First-principles data

Fe4CoPt2Ni (P4mm) by HSE06 (remark: doubtful: it includes the strain energy of another functional's geometry) => formation energy -0.4 eV atom⁻¹
Sn2GeSi3N8 (Cc) by HSE06 => formation energy -0.5 eV atom⁻¹
Ti2MnRh2AuAlGa (I2_12_12_1) by r²SCAN => formation energy -0.7 eV atom⁻¹
Ta3Te2 (I4/mmm) by r2SCAN+D3(BJ) => formation energy -0.3 eV atom⁻¹
Mo2GaB (P6_3/mmc) by PET-MAD-S 1.6 (machine-learned potential) => formation energy -0.3 eV atom⁻¹
Sn2ZrF8 (C2/m) by HSE06 (remark: doubtful: it includes the strain energy of another functional's geometry) => formation energy -3.0 eV atom⁻¹
Cs2SeTe2 (Cmc21) by r²SCAN => formation energy -0.9 eV atom⁻¹
CsRb2Ag3P2 (R-3m) by LDA => formation energy -0.4 eV atom⁻¹
CaY2Ag6 (P6/mmm) by HSE06 (remark: doubtful: it includes the strain energy of another functional's geometry) => formation energy -0.2 eV atom⁻¹
V3Se4 (C2/m) by LDA (remark: doubtful: it includes the strain energy of another functional's geometry) => formation energy -0.7 eV atom⁻¹
ScVSb (Pnma) by HSE06 (remark: doubtful: it includes the strain energy of another functional's geometry) => formation energy -0.7 eV atom⁻¹
Zn2Ga2N2SO (Pm) by SevenNet-l3i5 (machine-learned potential) => formation energy -0.6 eV atom⁻¹
Mo3Si5C8 (R3m) by LDA (remark: doubtful: it includes the strain energy of another functional's geometry) => formation energy 0.2 eV atom⁻¹
CoSe (R-3m) by HSE06 (remark: doubtful: it includes the strain energy of another functional's geometry) => formation energy 0.2 eV atom⁻¹ [experimental value: CoSe (P63/mmc): formation enthalpy -14.6 kcal/mol (298 K)]
CaTlInPbBr6 (R3) by LDA (remark: doubtful: it includes the strain energy of another functional's geometry) => formation energy -1.4 eV atom⁻¹
Zn3Hg3Se4Te2 (Cm) by r²SCAN => formation energy -0.5 eV atom⁻¹